Computed values

r2SCAN+rVV10 predicts that the 121Sb Mössbauer resonance in Ca2Au2Sb [No. 71] has a chemical isomer shift of antimony with respect to InSb of 0.11 mm/s, a Sb Mössbauer quadrupole coupling constant e²qQ of 7.89 mm/s, an EFG V_zz (Sb) of -18.0 ×10²¹ V/m² and an EFG asymmetry (Sb) of 0.73.
r²SCAN gives the 121Sb Mössbauer resonance in Zr6C4Sb [No. 63] a chemical isomer shift of antimony with respect to InSb of 1.74 mm/s, a Sb Mössbauer quadrupole coupling constant e²qQ of 2.66 mm/s, an EFG V_zz (Sb) of -6.06 ×10²¹ V/m² and an EFG asymmetry (Sb) of 0.63.
r²SCAN gives the 121Sb Mössbauer spectrum of Ca2ScSbO6 [P21/m] a chemical isomer shift of antimony with respect to InSb of 8.17 mm/s, a Sb Mössbauer quadrupole coupling constant e²qQ of -7.16 mm/s, an EFG V_zz (Sb) of 16.3 ×10²¹ V/m² and an EFG asymmetry (Sb) of 0.13.
r2SCAN+rVV10 gives the 121Sb Mössbauer resonance in Rb4TlSbCl12 [No. 123] a chemical isomer shift of antimony with respect to InSb of 4.53 mm/s, a Sb Mössbauer quadrupole coupling constant e²qQ of 0.39 mm/s, an EFG V_zz (Sb) of -0.89 ×10²¹ V/m² and an EFG asymmetry (Sb) of 0.00.
r2SCAN+rVV10 predicts that the 121Sb Mössbauer resonance in copper antimony ditelluride [No. 62] has a chemical isomer shift of antimony with respect to InSb of -4.80 mm/s, a Sb Mössbauer quadrupole coupling constant e²qQ of 7.09 mm/s, an EFG V_zz (Sb) of -16.2 ×10²¹ V/m² and an EFG asymmetry (Sb) of 0.15.
r2SCAN+rVV10 predicts that the 121Sb Mössbauer resonance in K2AgSb [No. 63] has a chemical isomer shift of antimony with respect to InSb of 1.12 mm/s, a Sb Mössbauer quadrupole coupling constant e²qQ of 4.06 mm/s, an EFG V_zz (Sb) of -9.27 ×10²¹ V/m² and an EFG asymmetry (Sb) of 0.77.
r²SCAN gives the 121Sb Mössbauer spectrum of Hf5GaSb3 [P63/mcm] a chemical isomer shift of antimony with respect to InSb of 2.08 mm/s, a Sb Mössbauer quadrupole coupling constant e²qQ of 1.77 mm/s, an EFG V_zz (Sb) of -4.04 ×10²¹ V/m² and an EFG asymmetry (Sb) of 0.79.
r²SCAN gives the 121Sb Mössbauer resonance in CaPt2SnSb [No. 11] a chemical isomer shift of antimony with respect to InSb of 1.62 mm/s, a Sb Mössbauer quadrupole coupling constant e²qQ of -1.29 mm/s, an EFG V_zz (Sb) of 2.95 ×10²¹ V/m² and an EFG asymmetry (Sb) of 0.31.
r²SCAN predicts that the 121Sb Mössbauer resonance in Hf4C2Sb [No. 63] has a chemical isomer shift of antimony with respect to InSb of 2.14 mm/s, a Sb Mössbauer quadrupole coupling constant e²qQ of 5.11 mm/s, an EFG V_zz (Sb) of -11.7 ×10²¹ V/m² and an EFG asymmetry (Sb) of 0.47.
r²SCAN gives the 121Sb Mössbauer spectrum of SrSbTeO6 [P-31c] a chemical isomer shift of antimony with respect to InSb of 7.48 mm/s, a Sb Mössbauer quadrupole coupling constant e²qQ of -1.74 mm/s, an EFG V_zz (Sb) of 3.98 ×10²¹ V/m² and an EFG asymmetry (Sb) of 0.00.
r²SCAN gives the 121Sb Mössbauer resonance in Pd5GeSb [No. 123] a chemical isomer shift of antimony with respect to InSb of 0.97 mm/s, a Sb Mössbauer quadrupole coupling constant e²qQ of -1.13 mm/s, an EFG V_zz (Sb) of 2.59 ×10²¹ V/m² and an EFG asymmetry (Sb) of 0.00.
r2SCAN+rVV10 gives the 121Sb Mössbauer resonance in La3Sb2Te [No. 71] a chemical isomer shift of antimony with respect to InSb of 1.14 mm/s, a Sb Mössbauer quadrupole coupling constant e²qQ of -0.50 mm/s, an EFG V_zz (Sb) of 1.14 ×10²¹ V/m² and an EFG asymmetry (Sb) of 0.84.
r²SCAN predicts that the 121Sb Mössbauer resonance in NiGeSbO6 [No. 163] has a chemical isomer shift of antimony with respect to InSb of 7.76 mm/s, a Sb Mössbauer quadrupole coupling constant e²qQ of -3.30 mm/s, an EFG V_zz (Sb) of 7.53 ×10²¹ V/m² and an EFG asymmetry (Sb) of 0.80.
r2SCAN+rVV10 gives the 121Sb Mössbauer resonance in BaZrSb2 [No. 166] a chemical isomer shift of antimony with respect to InSb of 0.94 mm/s, a Sb Mössbauer quadrupole coupling constant e²qQ of 1.20 mm/s, an EFG V_zz (Sb) of -2.73 ×10²¹ V/m² and an EFG asymmetry (Sb) of 0.00.
r²SCAN gives the 121Sb Mössbauer resonance in Ti4C2SbTe [No. 187] a chemical isomer shift of antimony with respect to InSb of -0.11 mm/s, a Sb Mössbauer quadrupole coupling constant e²qQ of 11.64 mm/s, an EFG V_zz (Sb) of -26.6 ×10²¹ V/m² and an EFG asymmetry (Sb) of 0.00.
r²SCAN gives the 121Sb Mössbauer spectrum of BaPd2GeSb [P4/nmm] a chemical isomer shift of antimony with respect to InSb of 0.84 mm/s, a Sb Mössbauer quadrupole coupling constant e²qQ of -3.80 mm/s, an EFG V_zz (Sb) of 8.67 ×10²¹ V/m² and an EFG asymmetry (Sb) of 0.00.